First-principles data

Task: estimate the r2SCAN result for the thulium hafnium nitride TmHfN<sub>2</sub> in Fd-3m.
Answer: formation energy per atom -2.1 eV per atom